Calculated properties

Measurements on KNbO3 (orthorhombic, Amm2) find a thermal conductivity of 4 W/(m K). According to GGA-PBEsol, rhombohedral KNbO3 [R3m] has a lowest optical phonon at the zone centre (negative if imaginary) of 177.6 cm⁻¹, a mean lattice thermal conductivity at 300 K of 8.608 W/(m K), a lattice thermal conductivity across the c axis at 300 K of 8.673 W/(m K), a lattice thermal conductivity along the c axis at 300 K of 8.479 W/(m K) and a mean lattice thermal conductivity at 300 K with a single isotope of each element of 8.655 W/(m K).
According to r²SCAN, Hf2ZnNi3Al2 [P-4m2] has a phonon-limited resistivity at 300 K of 46 μΩ cm.
According to r²SCAN, TaNb2Rh3 [P4/mmm] has a volume of 16 Å³ per atom.
At the GGA-PBEsol level, ScTiRu [P-62m] shows a formation energy of -0.4 eV per atom.
At the HSE level, Ru2GeAl [P4/mmm] shows a calculated band gap of 0.0 eV.
According to SCAN+rVV10, Ta5Fe [Cmmm] has a volume of 16 Å³ per atom.
At the r²SCAN level, TiPSe [Immm] shows a formation energy of -1.1 eV per atom.
At the GGA-PBEsol level, W2TiMoSi4 [Pm] shows a bulk modulus of 219 GPa.
According to r²SCAN, Ca2RuGa3 [R-3m] has a resistivity times mean free path, ρλ (along c) of 17.60 10⁻¹⁶ Ω m².
At the SevenNet-l3i5 (machine-learned potential) level, Hf2CAs [P6_3/mmc] shows a bulk modulus of 169 GPa.
At the HSE level, NaC2N2Br [C2/m] shows a calculated band gap of 6.3 eV.
At the HSEsol level, Cu2AlBSe4 [I-4] (-3% uniaxial strain along [001]) shows a calculated band gap of 2.4 eV.
According to vdW-DF-cx, VWS4 [Amm2] has a volume of 17 Å³ per atom.
At the GGA-PBEsol level, YTeF [Cmcm] shows a transverse speed of sound in a polycrystal of 2.099 km/s and an elastic Debye temperature of 241.5 K.
According to HSE, ordered GaSi0.75Ge0.25Te [Cm] has a calculated band gap of 1.1 eV.
According to rVV10, In3Ga3S3Te2Se [P31m] has an electron effective mass of 0.79 electron masses.
At the GGA-PBEsol level, LiMgZrAu [F-43m] shows a volume of 17 Å³ per atom.
According to r²SCAN, ordered Zr0.25Ti0.75Si [Cm] has a shortest distance from Zr to its first shell of neighbours of 2.621 Å and a longest distance from Zr to its first shell of neighbours of 2.875 Å.
According to r²SCAN, K2AgSb [Cmcm] (-2.25% uniaxial deformation along [100]) has a static dielectric constant of 11.
According to WC, ordered CdS0.6Se0.4 [R-3m] has a volume of 21 Å³ per atom.
According to SevenNet-l3i5 (machine-learned potential), ScIn3Te6 [R3] (remark: without LO-TO splitting) has a highest zone-center phonon of 200 cm⁻¹.
At the rVV10 level, BBr3 [P6_3/m] (at 3 gigapascals) shows a calculated smallest direct gap of 3.317 eV.
According to WC, ordered K0.5Na1.5PtH2 [P-4m2] has a bulk modulus of 22 GPa.
According to PET-MAD-S 1.6 (machine-learned potential), MoWO5 [Amm2] (remark: without LO-TO splitting) has a highest zone-center phonon of 741 cm⁻¹.